Simulation summary

With r²SCAN, we obtain for hexagonal WO3 (No. 191) (remark: doubtful: it includes the strain energy of another functional's geometry) an energy difference ΔE with respect to the Pbcm phase of 45.17 meV per atom.